CF2 adsorbed on bare amorphous Al2O3, coverage 0.90 per nm², intact by HSE06-D3//r2SCAN+rVV10 (remark: not checked against measurements; one small patch, and a learned potential made the glass; at best metastable, as a reacted form is lower in r2SCAN+rVV10) -> adsorption energy (negative if bound) -1.71 eV
atomic I on Ni2Si(100) (δ phase, axes b < a < c, Ni-terminated) precovered with 5.7 CO per square nanometre, slab cell with a surface area of 1.05 nm² by optB88-vdW//rev-vdW-DF2 (remark: the same calculation in rev-vdW-DF2 missed its lab check on clean surfaces; the layer rearranges into a higher form than its reference, and a lower one may exist) -> adsorption energy (negative if bound) -2.53 eV, change in adsorption energy from the clean surface (positive if weaker) 0.53 eV
acetylacetone (enol) adsorbed on AlN(0001), with OH on three in four of the top Al atoms and H2O on the rest, coverage 1.00 per nm², intact by r2SCAN+rVV10 (remark: not checked against measurements; the slab has an unscreened polarization field; the surface is metastable, as it has a lower form) -> adsorption energy (negative if bound) -0.68 eV
(CH3)3CNH2 adsorbed on NH-precovered Mo(110) with 10.7 NH per nm², slab cell with a surface area of 1.12 nm² by optB88-vdW//rev-vdW-DF2 (remark: the same calculation in rev-vdW-DF2 missed its lab check on clean surfaces) -> adsorption energy (negative if bound) -0.75 eV, change in adsorption energy from the clean surface (positive if weaker) 0.65 eV
Ta(NtBu)(NEt2)3 adsorbed on bare wurtzite ZnO(10-10), adsorbed as the whole molecule, 0.54 per square nanometre by rev-vdW-DF2//r2SCAN+rVV10 (remark: not checked against measurements) -> adsorption energy (negative if bound) -2.46 eV
AlH2(Me-amd) adsorbed on Al/Cu-terminated η2-CuAl(001) (axes b < c < a), Me-amd: N,N'-dimethylacetamidinate by RPBE//rev-vdW-DF2 (remark: the same calculation in rev-vdW-DF2 missed its lab check) -> adsorption energy (negative if bound) -0.77 eV, formation energy (against Al(s), CH4(g), NH3(g) and H2(g)) 4.22 eV
trisilylamine adsorbed on hydroxylated monoclinic HfO2(001), with 7.6 bridging OH per nm², coverage 0.95 per nm², intact by r2SCAN+rVV10 (remark: not checked against measurements) -> adsorption energy (negative if bound) -1.01 eV
ClF3 adsorbed on hydroxylated β-Ga2O3(010), with 5.8 terminal OH and 5.8 bridging OH per nm², coverage 0.73 per nm², intact by rev-vdW-DF2//r2SCAN+rVV10 (remark: not checked against measurements; partly dissociated, with a bond stretched by over 18%; at best metastable, as a reacted form is lower in r2SCAN+rVV10) -> adsorption energy (negative if bound) -1.13 eV